InAl2As2Bi in P3m1
functional: SevenNet-0 (machine-learned potential)
formation energy: -0.21 eV per atom

MgZnTe2 in I-42d, +1% biaxial strain in the (110) plane, other dimensions held
functional: PET-OMAD-S (machine-learned potential)
energy relative to the unstrained cell: 1.789 meV/atom
mean in-plane stress, positive in tension: 0.907 GPa

Pb4F4I3Br in I4mm
functional: r²SCAN+rVV10
lowest optical phonon at the zone centre (negative if imaginary): 39.38 cm⁻¹

RbKLiAs in P2_1/m
functional: HSE
lowest optical phonon at the zone centre (negative if imaginary): 51.77 cm⁻¹